Simulation summary

| compound | system | theory | remark | result |
|---|---|---|---|---|
| SrTiO3 in its perovskite form | biaxially strained (110) film, ε = -0.5%, Cm structure, pseudocubic axes apc ≤ bpc | r²SCAN+rVV10 | this method missed its lab check; functionals disagree on whether it's polar; the cell is polar, so this may be a frozen ferroelectric's response; its symmetry isn't settled; r2SCAN+rVV10 missed a lab check of how strain shifts anatase's soft mode; omits the quantum motion that keeps real SrTiO3 non-polar | frequency of the a-polarised soft phonon 26 cm⁻¹; b-axis soft-mode frequency 26 cm⁻¹; frequency of the c-polarised soft phonon 57 cm⁻¹; fractional soft-mode contribution to ε_ion along a 0.50; soft-mode fraction of the ionic dielectric constant along b 0.42; Δε_soft/ε_ion along c 0.98 |
| SiH2N(C(CH3)(NCH3))(CH3)_ad → Me-amd_ad + SiH2_ad at the (100) surface of Ni2Si (δ phase, Ni-terminated, b < a < c) | Me-amd: N,N'-dimethylacetamidinate | optB88-vdW//rev-vdW-DF2 | not checked against measurements | reaction energy E_rxn, non-interacting separate adsorbates 0.28 eV |
| amorphous 1:1:4 indium-gallium-zinc oxide | O atom (bonded to 1 In and 3 Zn; 3.50 Å from the defect) at an O vacancy (charge 0; the missing O was bonded to 4 Zn; nearest metals Zn at 1.7 Å, Zn at 1.8 Å, Zn at 2.0 Å, Zn at 2.1 Å and Zn at 2.8 Å) | HSE06 on r²SCAN geometries | such values missed their lab check; a learned potential made the glass | ¹⁷O quadrupolar coupling constant C_Q -3.44 MHz |
| Mg-doped polar orthorhombic Hf0.5Zr0.5O2 (Pca2₁) with Mg on 3.12% of cation sites and charge-compensating vacancies on 1.56% of O sites | single-domain (001) epitaxial film at -3% in-plane biaxial strain, single Zr16Hf15MgO63 SQS, 1 ∥ long axis, 3 ∥ polarization defined relative to the fluorite phase | DFT-LDA | not checked against measurements; functionals disagree widely | effective piezoelectric coefficient d33,f of a clamped film along the film normal -0.88 pm/V |
| a-Al2O3 with a surface OH coverage of 7.2 per nm² | reaction OH* + benzotriazole → C6H4N3* + H2O, 1.11 nm² supercell, gas pressure 10 Pa | transition-state theory on r²SCAN+rVV10 | this method missed its lab check on sticking probabilities; a higher saddle may lie on the way; includes a surface proton's move; one patch of a glass that a learned potential made; other bonds change too; the slab has a lower form | log10 of the net rate per site in s⁻¹ at 150 °C, ignoring competing reactions 2.0; log10 of the net rate per site in s⁻¹ at 250 °C, ignoring competing reactions 4.1; log10 of the net rate per site in s⁻¹ at 350 °C, ignoring competing reactions 4.0; log10 of the net rate per site in s⁻¹ at 450 °C, ignoring competing reactions 3.8 |
| CCCHCO* → CHCC* + CO* on Co(0001) | - | rev-vdW-DF2 | this method missed its lab check | transition-state energy relative to the adsorbed reactant 0.53 eV |
| an isolated pair of neutral I and Pt atoms | lowest electronic state found, relative to the separate atoms | scalar-relativistic LDA | not checked against measurements; lacks spin-orbit coupling, which matters here | interaction energy at a separation of 2 Å -1.816 eV; interaction energy at a separation of 2.2 Å -3.747 eV |
| gaseous W(C5Me5)(C4H6)(NO) (C4H6 has SMILES C=CC=C) | from the crystal with space group P21/c, 4 formula units per primitive cell, hypothetical packing copied from the Mo analogue | rev-vdW-DF2 | - | dipole moment 4.80 D; mean W-N bond length 1.803 angstrom; mean W-C bond length 2.309 angstrom |